{"formula": "MoSCl3", "sg": "P-1", "case": "P substituting for S, 1 in 8", "xc": "rVV10", "theoretical widest DOS gap near the Fermi level E_F [eV]": 0.373, "theoretical occupied-unoccupied gap [eV]": 0.157}
{"formula": "Rb₂CdSnCl₆", "sg": "No. 148", "xc": "r2SCAN+D3(BJ)", "theoretical widest DOS gap near the Fermi level E_F [eV]": 2.454, "theoretical occupied-unoccupied gap [eV]": 2.454}